Computed values

## amorphous SiO2 with 4.1 OH per nm², band of the O-H stretch of hydrogen-bonded OH bonded to Si (mixed with the O-H stretch of weakly hydrogen-bonded OH bonded to Si; the higher in wavenumber of 2 such; one mode per cell) at the reacting site before the step O-H* + O-Si(nPr)Cl2* → (O)2Si(nPr)Cl* + HCl (earlier: Si(nPr)Cl3 binds at O-H and loses Cl as HCl), 1.5 nm² cell
r²SCAN+rVV10 results
remark: one small patch, and a learned potential made the glass
mean length of the bonds involved in the stretch: 0.966 Å
k$_∥$ (Cartesian, interatomic, along the bond): 47.4 eV/Å²
H···O hydrogen-bond length: 2.16 Å